Calculated properties

layer of atomic O on the Al-terminated θ-CuAl2(001) surface, O areal density 9.6 atoms nm⁻² by RPBE on rescaled rev-vdW-DF2 geometries (remark: the same calculation in rev-vdW-DF2 missed its lab check on pure metals; the layer reconstructs the surface, and other reconstructions may be lower) -> mean adsorption energy per O atom (O taken from gaseous H2O minus H2, negative if exothermic) -1.66 eV
layer of atomic O on the Al/Sc-terminated Al3Sc(111) surface, O areal density 4.6 atoms nm⁻² by RPBE on rescaled rev-vdW-DF2 geometries (remark: the same calculation in rev-vdW-DF2 missed its lab check on pure metals) -> mean adsorption energy per O atom (O taken from gaseous H2O minus H2, negative if exothermic) -1.89 eV